Calculations on F on O's site in amorphous InGaZnO4 (at an O site originally bonded to Ga at 2.02 Å, In at 2.11 Å, In at 2.16 Å, In at 2.29 Å) with HSE06 (relaxed in HSE06) (remark: a learned potential made the glass; not checked against measurements; one site in one model) yield an energy of reaction of ½F₂ with the oxygen vacancy of charge 0 to give a filled site of charge +1 (Fermi level at the bottom of the conduction band, negative if energetically favourable) of -4.61 eV and an energy of reaction of ½F₂ with the oxygen vacancy of charge +2 to give a filled site of charge +1 (Fermi level at the bottom of the conduction band, negative if energetically favourable) of -4.05 eV.